compound & system & functional & remark & result \\
\hline
elementary step SiH$_{3}$N(CH$_{3}$)$_{2}$* → SiH$_{2}$N(CH$_{3}$)$_{2}$* + H* on NbSi$_{2}$(10$\bar{1}$2) (Si termination) with CH$_{3}$O pre-adsorbed at 3.9 per nm² & surface cell area 1.53 nm² & harmonic transition-state theory on rev-vdW-DF2 & this method missed its lab check on clean surfaces' barriers; an adsorbed state may be short-lived; the layer rearranges into a higher form than its reference, and a lower one may exist; may be too fast, as any rise to the separated fragments isn't counted & log10 of the forward rate constant in s⁻¹ (200 °C) 12.2; log10 of the forward rate constant in s⁻¹ (300 °C) 12.3; log10 of the forward rate constant in s⁻¹ (400 °C) 12.5 \\
elementary step MoO$_{2}$Br$_{2}$* → MoOBr$_{2}$* + O* on Si-covered Mo(110) with 10.7 preadsorbed Si atoms per nm² & surface cell area 1.12 nm² & harmonic transition-state theory on rev-vdW-DF2 & this method missed its lab check on clean surfaces' barriers; an adsorbed state may be short-lived; may be too fast, as any rise to the separated fragments isn't counted & log10 of the forward rate constant in s⁻¹ (200 °C) 5.7; log10 of the forward rate constant in s⁻¹ (300 °C) 6.9; log10 of the forward rate constant in s⁻¹ (400 °C) 7.8 \\
Al(C$_{2}$H$_{5}$)$_{3}$_ads → Al(C$_{2}$H$_{5}$)$_{2}$_ads + C$_{2}$H$_{5}$_ads on the Al/Rh-terminated (110) face of RhAl (areal density of preadsorbed Rh = 15.8 nm⁻²) & surface cell area 1.01 nm² & harmonic transition-state theory on optB88-vdW//rev-vdW-DF2 & the same calculation in rev-vdW-DF2 missed its lab check on clean surfaces' barriers; an adsorbed state may be short-lived; it may split as it lands; may be too fast, as any rise to the separated fragments isn't counted & log10 of the forward rate constant in s⁻¹ (200 °C) 11.9; log10 of the forward rate constant in s⁻¹ (300 °C) 12.1; log10 of the forward rate constant in s⁻¹ (400 °C) 12.2 \\
surface reaction Rh(CH$_{3}$C(O)CHC(CH$_{2}$)O)(C$_{2}$H$_{4}$)$_{2}$* = Rh(C$_{2}$H$_{4}$)$_{2}$* + CH$_{3}$C(O)CHC(CH$_{2}$)O* at Rh(100) & - & harmonic transition-state theory on rev-vdW-DF2 & this method missed its lab check on barriers; the barrier may be too low, as DFT didn't follow the whole path; the saddle is mainly another motion than the bond's breaking & log10 of the forward rate constant in s⁻¹ (200 °C) 7.0; log10 of the forward rate constant in s⁻¹ (300 °C) 8.0; log10 of the forward rate constant in s⁻¹ (400 °C) 8.6; log10 of the backward rate constant in s⁻¹ (300 °C, per site at unit coverages) 3.0 \\
reaction Hf(N(CH3)2)4(NH)* → Hf(N(CH3)2)3(NH)* + N(CH3)2* on Hf/N-terminated HfN(100) & - & harmonic transition-state theory on optB88-vdW//rev-vdW-DF2 & the same calculation in rev-vdW-DF2 missed its lab check on barriers & log10 of the forward rate constant in s⁻¹ (200 °C) 7.0; log10 of the forward rate constant in s⁻¹ (300 °C) 8.1; log10 of the forward rate constant in s⁻¹ (400 °C) 8.9; log10 of the backward rate constant in s⁻¹ (300 °C, per site at unit coverages) 2.5 \\
SiH$_{3}$N(CH$_{3}$)$_{2}$* → N(CH$_{3}$)$_{2}$* + SiH$_{3}$* on tetragonal WSi$_{2}$(112) (Si-terminated) with 4.8 CH$_{3}$/nm² preadsorbed & surface cell area 1.24 nm² & harmonic transition-state theory on rev-vdW-DF2 & this method missed its lab check on clean surfaces' barriers; the layer rearranges into a higher form than its reference, and a lower one may exist; may be too fast, as any rise to the separated fragments isn't counted & log10 of the forward rate constant in s⁻¹ (200 °C) -0.9; log10 of the forward rate constant in s⁻¹ (300 °C) 1.0; log10 of the forward rate constant in s⁻¹ (400 °C) 2.4; log10 of the reaction probability per collision from the gas (300 °C, if the layer doesn't block it) -13.2 \\
reaction CHCHCHCHC* → CHCHC* + C$_{2}$H$_{2}$* on Si/Ti-terminated C54-TiSi$_{2}$(131) (axes a < b < c) & - & harmonic transition-state theory on optB88-vdW//rev-vdW-DF2 & the same calculation in rev-vdW-DF2 missed its lab check on barriers; the barrier may be too low, as DFT didn't follow the whole path & log10 of the forward rate constant in s⁻¹ (200 °C) 1.1; log10 of the forward rate constant in s⁻¹ (300 °C) 3.2; log10 of the forward rate constant in s⁻¹ (400 °C) 4.7; log10 of the backward rate constant in s⁻¹ (300 °C, per site at unit coverages) 1.8 \\
the reaction NiCl2* → NiCl* + Cl* on Ni/Si-terminated NiSi(111) precovered with 2.6 Si per nm² & 1.16 nm² cell & harmonic transition-state theory on optB88-vdW//rev-vdW-DF2 & the same calculation in rev-vdW-DF2 missed its lab check on clean surfaces' barriers; it may split as it lands & log10 of the forward rate constant in s⁻¹ (200 °C) 10.1; log10 of the forward rate constant in s⁻¹ (300 °C) 10.5; log10 of the forward rate constant in s⁻¹ (400 °C) 10.8 \\
reaction Al(hfac)Cl2* → Al(hfac)Cl* + Cl* on Al/Cu-terminated η2-CuAl(001) (axes b < c < a) & hfac: hexafluoroacetylacetonate & harmonic transition-state theory on optB88-vdW//rev-vdW-DF2 & the same calculation in rev-vdW-DF2 missed its lab check on barriers & log10 of the forward rate constant in s⁻¹ (200 °C) 12.2; log10 of the forward rate constant in s⁻¹ (300 °C) 12.2; log10 of the forward rate constant in s⁻¹ (400 °C) 12.2; log10 of the backward rate constant in s⁻¹ (300 °C, per site at unit coverages) 9.1; log10 of the reaction probability per collision from the gas (300 °C) 0.0 \\
reaction Ru(EtCp)2* → Ru(cyclo[C(CH2CH3)CCHCHCH])(EtCp)* + H* on Ru(10-15) precovered with 5.9 CO per nm² & surface cell area 1.69 nm² & harmonic transition-state theory on rev-vdW-DF2 & this method missed its lab check on clean surfaces' barriers; an adsorbate's ring lies on the surface, and has nearly left its metal; the barrier may be too low, as DFT didn't follow the whole path; may be too fast, as any rise to the separated fragments isn't counted & log10 of the forward rate constant in s⁻¹ (200 °C) 11.8; log10 of the forward rate constant in s⁻¹ (300 °C) 12.0; log10 of the forward rate constant in s⁻¹ (400 °C) 12.2 \\
the reaction SiH2N(CH3)2* → N(CH3)2* + SiH2* on Co/Si-terminated CoSi2(110) & - & harmonic transition-state theory on RPBE//rev-vdW-DF2 & the saddle has no imaginary mode on a rigid slab; the barrier may be too low, as DFT didn't follow the whole path & log10 of the forward rate constant in s⁻¹ (200 °C) 6.3; log10 of the forward rate constant in s⁻¹ (300 °C) 7.6; log10 of the forward rate constant in s⁻¹ (400 °C) 8.5; log10 of the backward rate constant in s⁻¹ (300 °C, per site at unit coverages) 5.3 \\
HBr* → Br* + H* on tetragonal MoSi$_{2}$(112), Si termination, Br precoverage 6.5 nm⁻² & surface cell area 1.24 nm² & harmonic transition-state theory on RPBE//rev-vdW-DF2 & the surface itself rearranges; the layer has a lower arrangement that the search missed & log10 of the forward rate constant in s⁻¹ (200 °C) 2.1; log10 of the forward rate constant in s⁻¹ (300 °C) 3.8; log10 of the forward rate constant in s⁻¹ (400 °C) 5.1 \\
the reaction AlHBr* → AlBr* + H* on Al-terminated D023-ZrAl3(110) & - & harmonic transition-state theory on r²SCAN+rVV10//rev-vdW-DF2 & the same calculation in rev-vdW-DF2 missed its lab check on barriers & log10 of the forward rate constant in s⁻¹ (200 °C) 10.4; log10 of the forward rate constant in s⁻¹ (300 °C) 11.0; log10 of the forward rate constant in s⁻¹ (400 °C) 11.4; log10 of the backward rate constant in s⁻¹ (300 °C, per site at unit coverages) 11.0 \\
SiH$_{3}$Cl* → SiH$_{2}$Cl* + H* on a RuSi(110) slab (CsCl type, Ru/Si-terminated) with a preadsorbed Cl coverage of 7.2 nm⁻² & surface cell area 0.97 nm² & harmonic transition-state theory on r²SCAN+rVV10//rev-vdW-DF2 & the same calculation in rev-vdW-DF2 missed its lab check on clean surfaces' barriers; the layer rearranges into a higher form than its reference, and a lower one may exist; the surface itself rearranges & log10 of the forward rate constant in s⁻¹ (200 °C) 9.4; log10 of the forward rate constant in s⁻¹ (300 °C) 10.0; log10 of the forward rate constant in s⁻¹ (400 °C) 10.5 \\
the reaction HI* → H* + I* on Al/Ni-terminated NiAl(110) precovered with 7.5 I per nm² & 0.94 nm² cell & harmonic transition-state theory on RPBE//rev-vdW-DF2 & the barrier may be too high, as the path starts above the reactants' lowest state; the layer rearranges into a higher form than its reference, and a lower one may exist & log10 of the forward rate constant in s⁻¹ (200 °C) 2.0; log10 of the forward rate constant in s⁻¹ (300 °C) 3.8; log10 of the forward rate constant in s⁻¹ (400 °C) 5.1; log10 of the reaction probability per collision from the gas (300 °C, if the layer doesn't block it) -11.5 \\
Si$_{2}$Cl$_{6}$* → SiCl$_{2}$SiCl$_{3}$* + Cl* on δ-Ni$_{2}$Si(100) (b < a < c), Ni-terminated, 13.4 Si nm⁻² precoverage & surface cell area 1.05 nm² & harmonic transition-state theory on RPBE//rev-vdW-DF2 & the saddle is mainly another motion than the bond's breaking; may be too fast, as any rise to the separated fragments isn't counted; the reactant is unbound in this method, so this means little & log10 of the forward rate constant in s⁻¹ (200 °C) 3.1; log10 of the forward rate constant in s⁻¹ (300 °C) 4.7; log10 of the forward rate constant in s⁻¹ (400 °C) 5.8 \\
reaction Cu(CF3C(O)CC(CF3)O)(cod)* → Cu(cod)* + CF3C(O)CC(CF3)O* on Al/Cu-terminated θ-CuAl2(101) & cod: 1,5-cyclooctadiene & harmonic transition-state theory on rev-vdW-DF2 & this method missed its lab check on barriers; the saddle has no imaginary mode on a rigid slab & log10 of the forward rate constant in s⁻¹ (200 °C) 10.1; log10 of the forward rate constant in s⁻¹ (300 °C) 10.5; log10 of the forward rate constant in s⁻¹ (400 °C) 10.8; log10 of the backward rate constant in s⁻¹ (300 °C, per site at unit coverages) 3.0 \\
the reaction SiH* → H* + Si* on Si-terminated Mo3Si(110) precovered with 8.9 C per nm² & 1.35 nm² cell & harmonic transition-state theory on rev-vdW-DF2 & this method missed its lab check on clean surfaces' barriers; the surface itself rearranges; the layer rearranges into a higher form than its reference, and a lower one may exist; the barrier may be far too high, as the path may not begin at the reactant's lowest pose; may include a further rebuilding of the surface & log10 of the forward rate constant in s⁻¹ (200 °C) 4.7; log10 of the forward rate constant in s⁻¹ (300 °C) 6.2; log10 of the forward rate constant in s⁻¹ (400 °C) 7.2 \\
the reaction IrO(Cp)* → Ir(Cp)* + O* on Ir(111) & - & harmonic transition-state theory on rev-vdW-DF2 & this method missed its lab check on barriers; an adsorbate's ring lies on the surface, and has nearly left its metal; the barrier may be far too high, as the path may not begin at the reactant's lowest pose & log10 of the forward rate constant in s⁻¹ (200 °C) 7.4; log10 of the forward rate constant in s⁻¹ (300 °C) 8.6; log10 of the forward rate constant in s⁻¹ (400 °C) 9.5 \\
the reaction Ni(CH3C(O)CHC(CH2)O)(acac)* → Ni(acac)* + CH3C(O)CHC(CH2)O* on Si-terminated NiSi2(111) & acac: acetylacetonate & harmonic transition-state theory on optB88-vdW//rev-vdW-DF2 & the same calculation in rev-vdW-DF2 missed its lab check on barriers; the barrier may be far too high, as the path may not begin at the reactant's lowest pose & log10 of the forward rate constant in s⁻¹ (200 °C) 8.6; log10 of the forward rate constant in s⁻¹ (300 °C) 9.5; log10 of the forward rate constant in s⁻¹ (400 °C) 10.2; log10 of the backward rate constant in s⁻¹ (300 °C, per site at unit coverages) 3.9 \\
reaction of Al(CH$_{3}$CH(CH$_{2}$)CH$_{3}$)3* with NiCl$_{2}$* to form Al(CH$_{3}$CH(CH$_{2}$)CH$_{3}$)3Cl* and NiCl* on Al-terminated Ni$_{2}$Al$_{3}$(10$\bar{1}$1) & - & harmonic transition-state theory on r²SCAN+rVV10//rev-vdW-DF2 & the same calculation in rev-vdW-DF2 missed its lab check on barriers; the barrier may be far too high, as the path may not begin at the reactant's lowest pose; only an estimate, as no saddle converged & log10 of the forward rate constant in s⁻¹ (200 °C, per site at unit coverages) 5.3; log10 of the forward rate constant in s⁻¹ (300 °C, per site at unit coverages) 6.5; log10 of the forward rate constant in s⁻¹ (400 °C, per site at unit coverages) 7.4; log10 of the backward rate constant in s⁻¹ (300 °C, per site at unit coverages) 7.4 \\
the reaction SiH2I2* → SiHI2* + H* on Si-terminated MnP-type RhSi(011) (axes b < a < c) precovered with 10.1 F per nm² & 1.58 nm² cell & harmonic transition-state theory on optB88-vdW//rev-vdW-DF2 & the same calculation in rev-vdW-DF2 missed its lab check on clean surfaces' barriers; the surface itself rearranges; the layer rearranges into a lower form than its reference; the layer has a lower arrangement that the search missed; the barrier may be too high, as the path starts above the reactants' lowest state; counts from the reactant's rearranged layer; the top may be too high, as its layer is in a higher form than the reactant's; may include a further rebuilding of the surface & log10 of the forward rate constant in s⁻¹ (200 °C) -9.4; log10 of the forward rate constant in s⁻¹ (300 °C) -5.6; log10 of the forward rate constant in s⁻¹ (400 °C) -2.9 \\
reaction Ru(acac)3* + H* → Ru(acac)2* + Hacac* on Al-terminated RuAl(100) precovered with 11.2 H per nm² & 1.61 nm² cell, Hacac: acetylacetone (enol), acac: acetylacetonate & harmonic transition-state theory on r²SCAN+rVV10//rev-vdW-DF2 & the same calculation in rev-vdW-DF2 missed its lab check on clean surfaces' barriers; the barrier may be far too high, as the path may not begin at the reactant's lowest pose; a lower path, on which other bonds change too, may exist; only an estimate, as no saddle converged; may be too fast, as any rise to the separated fragments isn't counted & log10 of the forward rate constant in s⁻¹ (200 °C, per site at unit coverages) -13.1; log10 of the forward rate constant in s⁻¹ (300 °C, per site at unit coverages) -8.5; log10 of the forward rate constant in s⁻¹ (400 °C, per site at unit coverages) -5.3 \\
reaction TaCp(CO)3* → Ta(CO)3* + (Cp)* on N-terminated ε-TaN(10-11) & - & harmonic transition-state theory on r²SCAN+rVV10//rev-vdW-DF2 & the same calculation in rev-vdW-DF2 missed its lab check on barriers & log10 of the forward rate constant in s⁻¹ (200 °C) 10.2; log10 of the forward rate constant in s⁻¹ (300 °C) 11.0; log10 of the forward rate constant in s⁻¹ (400 °C) 11.5; log10 of the backward rate constant in s⁻¹ (300 °C, per site at unit coverages) 7.4 \\